SrPdBi₂O₆ in R3, no. 146, Ag_Pd, substituted fraction x = 1/4 by DFT-r2SCAN (remark: doubtful: the cells may differ in a second way, such as a distortion that only some of them made, so their differences needn't come from the stated change) => atomic volume change ΔΩ/Ω_0 2.586 %
Mg₂Cd₂Zn₃O₇ in R3m, no. 160, Zn_Mg⁰ (site 2 of 2), vs. pure elements, 42 atoms/cell by PET-OMat-S (machine-learned potential) => formation energy 2.3 eV
Hf₃AuCu₂Zn₃ in P31m, no. 157, Hf_Cu⁰, vs. pure elements, 27 atoms/cell by DFT-r2SCAN => formation energy 2.7 eV
potassium tetrafluoromanganate(III) (KMnF₄) in P2₁/c, no. 14 by DFT-r2SCAN => maximum local spin moment 3.416 μB; vs measured: ordered moment = 3.06 μB (for Mn, low temperature, neutron diffraction)